Simulation summary

formula; case; method; remark; ¹⁴N Fermi contact hyperfine constant [MHz]; dipolar hyperfine coupling T of ¹⁴N (A∥ = A_iso + 2T) [MHz]; e²Qq/h (¹⁴N) [MHz]; ∫(ρ↑ − ρ↓) dV over the atom's Voronoi cell [electrons]
AlN; Zn-vacancy pair (Zn_Al–V_Al), charge 0, spin 1, about Cs symmetry, nucleus: N with 3 Al at 1.88 to 1.90 Å, 3.55 Å from the atom with the most spin, mean of 2 alike; PBEsol on HSE06 geometries; "the ground state is unsure; may be spin-contaminated"; 9.60; 15.4; 4.78; 0.694